Calculated properties

According to r²SCAN, wurtzite BP in P63mc (+3% [11-20] uniaxial strain) has a mean transverse strain of -0.246 %.

At the r²SCAN level, hexagonal HfB2 (-1% [1-100] uniaxial strain) shows a mean transverse strain of 0.153 %.

At the r²SCAN level, hexagonal WSi2 in P6222 (-1% [1-100] uniaxial strain) shows a mean transverse strain of 0.193 %.

At the r²SCAN level, akimotoite (MgSiO3) in R-3 (+3% uniaxial strain along [0001]) shows a mean transverse strain of -0.350 %.